Calculations on platinum at the nickel position (PtNi) (8-fold site) in CaCu5-type Ni₅Yb (1 in 30) with DFT-r2SCAN (remark: 4f moments left out) yield a DOS near EF (about ±0.4 eV) of 1.004 states/eV per atom, a spin polarisation near the Fermi level of -61.02 %, a net magnetic moment of the simulation cell (spin only) of 14.75 μB and a max. atomic spin moment ms of 0.577 μB. Calculations on a neutral silicon antisite on the nickel site (SiNi) in CuLa₂NiSi₄ (space group #38) (32-atom cell) with r2SCAN+rVV10 yield a DOS near EF (about ±0.4 eV) of 0.281 states/eV per atom. Calculations on fluorine at the boron position (FB) in AlB₂ (space group #191) (1 in 36) with DFT-r2SCAN yield a DOS near EF (about ±0.4 eV) of 0.116 states/eV per atom. Calculations on Co₃Nb₄Rh (space group #42) with mBEEF yield a DOS near EF (about ±0.4 eV) of 0.993 states/eV per atom. With TASK, we obtain for copper at the platinum position (CuPt) in Ga₂Mg₆Pt (space group #189) (25% Cu) a DOS near EF (about ±0.4 eV) of 0.305 states/eV per atom. Calculations on gold at the iron position (AuFe) in Co₃FeSc₂ (space group #166) (1 in 4) with BEEF-vdW yield a DOS near EF (about ±0.4 eV) of 1.063 states/eV per atom, a spin polarisation near the Fermi level of -46.40 %, a net magnetic moment of the simulation cell (spin only) of 16.01 μB and a max. atomic spin moment ms of 2.180 μB. With r2SCAN+SOC, we obtain for the neutral silicon vacancy (VSi) in GeNi₃PtSi₃ (space group #146) (32-atom cell) a DOS near EF (about ±0.4 eV) of 0.349 states/eV per atom. Calculations on Cu₂GeTe₃ (space group #8) with HSEsol yield a DOS near EF (about ±0.4 eV) of 0.088 states/eV per atom. Calculations on Fe₂Ni₃PdPt₂ (space group #99) with r2SCAN+rVV10 yield a DOS near EF (about ±0.4 eV) of 0.665 states/eV per atom, a spin polarisation near the Fermi level of -53.72 % and a max. atomic spin moment ms of 3.459 μB. With r2SCAN+rVV10, we obtain for antimony at the tellurium position (SbTe) (site 1 of 2) in NbSe₆Te₂W₃ (space group #156) (1 in 8) a DOS near EF (about ±0.4 eV) of 0.342 states/eV per atom. With DFT-PBEsol, we obtain for a neutral molybdenum antisite on the gallium site (MoGa) in GaMo₆Pt (space group #200) (32-atom cell) a DOS near EF (about ±0.4 eV) of 0.705 states/eV per atom. With DFT-PBEsol, we obtain for La₈O₃Pd₂SSe₂ (space group #12) a DOS near EF (about ±0.4 eV) of 0.579 states/eV per atom and an E_mix (ref. La₄PdSeS₂ and La₄PdSeO₂, both P2/m) of 32.01 meV atom⁻¹.